r2SCAN run on Y2CoVN4 [P21/m] finished: net magnetization = 0.00 μ_B/atom
r2SCAN run on WFe4SiB2 [I4/mcm] finished: net magnetization = 0.00 μ_B/atom
r2SCAN run on MoNi2Cu [Pmma] finished: net magnetization = 0.00 μ_B/atom
r2SCAN+rVV10 run on InHfSbS5 [Pnma] finished: net magnetization = 0.00 μ_B/atom
r2SCAN run on Zr2SiN4 [P21/c] finished: net magnetization = 0.00 μ_B/atom
r2SCAN+U run on Sr2MoO4 [I4/mmm] finished: net magnetization = 0.00 μ_B/atom
r2SCAN+U run on MnRhZrO5 [Cc] finished: net magnetization = 0.00 μ_B/atom
r2SCAN run on In3Ge2 [Pm-3m] finished: net magnetization = 0.00 μ_B/atom
r2SCAN+rVV10 run on RuIrTeO6 [P2_1] finished: net magnetization = 0.00 μ_B/atom
r2SCAN+rVV10 run on PAt3O4 [P2_1/m] finished: net magnetization = 0.00 μ_B/atom
r2SCAN run on Y4N3 [I4/mmm] finished: net magnetization = 0.00 μ_B/atom
r2SCAN+U run on CuCdO2 [I4/mcm] finished: net magnetization = 0.00 μ_B/atom
r2SCAN+rVV10 run on Bi2Se5 [P-3] finished: net magnetization = 0.00 μ_B/atom
r2SCAN run on Mn3Co2Ge5 [P3m1] (remark: the magnetic order is undecided) finished: net magnetization = 1.11 μ_B/atom
r2SCAN+rVV10 run on MgNi2Bi [Fm-3m] finished: net magnetization = 0.00 μ_B/atom
r2SCAN+U run on Cr3WO6 [R3] finished: net magnetization = 0.00 μ_B/atom
r2SCAN+rVV10 run on NbVS3 [P321] finished: net magnetization = 0.00 μ_B/atom
PBEsol run on ScVN2 [I4_1/amd] finished: net magnetization = 0.00 μ_B/atom
r2SCAN run on Mn3Fe4Co [I4/mmm] (remark: the magnetic order is undecided) finished: net magnetization = 0.72 μ_B/atom
r2SCAN run on CaHfO [P4/nmm] finished: net magnetization = 0.00 μ_B/atom
r2SCAN+rVV10 run on CrSeI [I4_1md] finished: net magnetization = 1.00 μ_B/atom
r2SCAN+U run on FeScTiO5 [P2_1/c] finished: net magnetization = 0.00 μ_B/atom
r2SCAN run on CaFe2(CO3)4 [P-1] finished: net magnetization = 0.00 μ_B/atom
r2SCAN run on MgHf2Ta2C2 [Cm] finished: net magnetization = 0.00 μ_B/atom